Crystal, Space group, System, Method, Remark, Result
SrPdAgGe2, I-4m2, "Zn substituting for Pd, 1 in 5", SOGGA, -, "near-Fermi-level density of states (DOS, window half-width ≈ 0.4 eV) 0.412 states/eV per atom"
PdNiGe2, "P21/m, #11", "Ga_Ge (8-fold site), dopant: Ga, 12.5%", r2SCAN meta-GGA, -, "near-Fermi-level density of states (DOS, window half-width ≈ 0.4 eV) 0.301 states/eV per atom"
ZnCrNiO4, "Imma, #74", "F_O (next to 1 Cr, 2 Ni and 1 Zn), substituted fraction x = 1/16", r²SCAN+rVV10, -, "near-Fermi-level density of states (DOS, window half-width ≈ 0.4 eV) 0.330 states/eV per atom; spin polarisation of the electronic states near the Fermi level 99.54 %; net spin magnetic moment per cell 17 μB; max. atomic spin moment ms 2.425 μB"
Ta3W, R-3m, "neutral W-on-Ta antisite, 32-atom cell", GGA-PBEsol, -, "near-Fermi-level density of states (DOS, window half-width ≈ 0.4 eV) 1.029 states/eV per atom"
ScOsGe, P-62m, -, GGA-PBEsol, -, "near-Fermi-level density of states (DOS, window half-width ≈ 0.4 eV) 0.292 states/eV per atom"
fcc Pd, -, -, HSE06 hybrid DFT, -, "near-Fermi-level density of states (DOS, window half-width ≈ 0.4 eV) 1.399 states/eV per atom"
YbAgBi, "P63mc, #186", "Pb_Bi, substituted fraction x = 1/12", r²SCAN+rVV10, "doubtful: the average over energy may be far from the value at the Fermi level itself, and can even change the other way", "near-Fermi-level density of states (DOS, window half-width ≈ 0.4 eV) 4.452 states/eV per atom"
Sc4CuC2Sb, "P-6m2, #187", -, HSE06 hybrid DFT, -, "near-Fermi-level density of states (DOS, window half-width ≈ 0.4 eV) 0.409 states/eV per atom"
Sr6LiMgIn4, C2/m, -, HSE06 hybrid DFT, -, "near-Fermi-level density of states (DOS, window half-width ≈ 0.4 eV) 0.603 states/eV per atom; enthalpy of mixing ΔH_mix from the Cmmm end members Sr3MgIn2 and Sr3LiIn2 -0.753 meV atom⁻¹"
La4As2SbBi, P2/m, -, r²SCAN-L, -, "near-Fermi-level density of states (DOS, window half-width ≈ 0.4 eV) 0.150 states/eV per atom"
Ba3Au8Sn3, "C2/m, #12", "Cu_Au (8-fold site), dopant: Cu, 12.5%", HSE06 hybrid DFT, -, "near-Fermi-level density of states (DOS, window half-width ≈ 0.4 eV) 0.362 states/eV per atom"
YRh4B4, P42/nmc, "Ag substituting for Rh, 12.5% Ag", rSCAN, -, "near-Fermi-level density of states (DOS, window half-width ≈ 0.4 eV) 0.369 states/eV per atom"
MgY2Cu2, "P4/mbm, #127", "Y_i^0, supercell size: 30 atoms", GGA-PBEsol, -, "near-Fermi-level density of states (DOS, window half-width ≈ 0.4 eV) 0.742 states/eV per atom"
CaYPd5Si2, P4/mmm, "La substituting for Y, 1 in 4", TM, -, "near-Fermi-level density of states (DOS, window half-width ≈ 0.4 eV) 0.480 states/eV per atom"
ZrTa4C3, P63/mmc, "Sn substituting for Ta (6-fold site), 12.5% Sn", rMS-RPBEl, -, "near-Fermi-level density of states (DOS, window half-width ≈ 0.4 eV) 0.518 states/eV per atom"
ZrPtSe2Te2, "P-3m1, #164", -, rVV10, -, "near-Fermi-level density of states (DOS, window half-width ≈ 0.4 eV) 0.373 states/eV per atom"
Na2MgIrO4, "P2/m, #10", "N_O (6-fold site), substituted fraction x = 1/16", r2SCAN meta-GGA, -, "near-Fermi-level density of states (DOS, window half-width ≈ 0.4 eV) 0.280 states/eV per atom; spin polarisation of the electronic states near the Fermi level -49.14 %; net spin magnetic moment per cell 4.934 μB; max. atomic spin moment ms 0.717 μB"
SrCuSi3, I4mm, "Ge substituting for Si (5-fold site), 1 in 27", vdW-DF2, -, "near-Fermi-level density of states (DOS, window half-width ≈ 0.4 eV) 0.262 states/eV per atom"
CaScSn6, "P4/mmm, #123", "Sr_Ca, substituted fraction x = 1/4", HSE06 hybrid DFT, -, "near-Fermi-level density of states (DOS, window half-width ≈ 0.4 eV) 0.390 states/eV per atom"
Fr2AgF6, "Fm-3m, #225", "Hg_Ag, substituted fraction x = 1/4", OFR2, "doubtful: a missing or small moment may come from starting with too little spin, or none", "near-Fermi-level density of states (DOS, window half-width ≈ 0.4 eV) 0.603 states/eV per atom"
La2CuIn7, "P4mm, #99", "V_In^0 (site 3 of 5), supercell size: 30 atoms", r2SCAN meta-GGA, -, "near-Fermi-level density of states (DOS, window half-width ≈ 0.4 eV) 0.368 states/eV per atom"
Ag4Zn, "C2/m, #12", "In_Zn, substituted fraction x = 1/7", r2SCAN meta-GGA, -, "near-Fermi-level density of states (DOS, window half-width ≈ 0.4 eV) 0.252 states/eV per atom"
MgSc2Co, "P4/mmm, #123", "Zr_Sc, substituted fraction x = 1/16", HSE06 hybrid DFT, "doubtful: the average over energy may be far from the value at the Fermi level itself, and can even change the other way", "near-Fermi-level density of states (DOS, window half-width ≈ 0.4 eV) 0.308 states/eV per atom; spin polarisation of the electronic states near the Fermi level 57.72 %"
NiPtBi2O8, "P2/m, #10", "Sb_Bi, substituted fraction x = 1/4", r2SCAN meta-GGA, -, "near-Fermi-level density of states (DOS, window half-width ≈ 0.4 eV) 0.170 states/eV per atom; spin polarisation of the electronic states near the Fermi level -16.80 %; net spin magnetic moment per cell 3.968 μB; max. atomic spin moment ms 1.630 μB"